Computed values

Tc on Hf's site in monoclinic HfO2 (space group P21/c) (net spin 3 μB at charge 0 and 2 μB at charge -1) was studied in HISS + one-dimensional multiphonon theory with HSE06 coupling (remark: from an extrapolated curve; depends on where the coupling is taken; such values missed their lab check badly, and real capture can be far faster), where its direct multiphonon electron capture cross-section at 300 K, charge state 0 equals 4.7e-18 cm².
Within r2SCAN + one-dimensional multiphonon theory with HSE06 coupling, an Au_Si center in 4H-SiC (space group P6_3mc) (on the hexagonal site of Si, net spin 3 μB at charge 0 and 2 μB at charge -1) (remark: from an extrapolated curve; other routes probably dominate; such values missed their lab check badly, and real capture can be far faster) is found to have a direct multiphonon electron capture cross-section at 300 K, charge state 0 of 1.7e-21 cm².
Within HSE06 + one-dimensional multiphonon theory, K on Ga's site in wurtzite GaN (space group P63mc) (net spin 0 μB at charge +2 and 1 μB at charge +1) (remark: the spin is unsure; may be a broken-symmetry spin state; such values missed their lab check badly, and real capture can be far faster) is found to have a direct non-radiative multiphonon capture cross-section for holes at 300 K, defect initially in charge state +1 of 1.6e-17 cm², a direct non-radiative multiphonon capture cross-section for holes at 150 K, defect initially in charge state +1 of 1.7e-18 cm², a direct non-radiative multiphonon capture cross-section for holes at 450 K, defect initially in charge state +1 of 4.4e-17 cm², a nonradiative hole capture coefficient at 300 K, direct multiphonon emission, for a centre initially in charge state +1 of 1.6e-10 cm³/s and a thermal activation energy of σp near 300 K, hole capture by the defect in charge state +1 of 0.07 eV.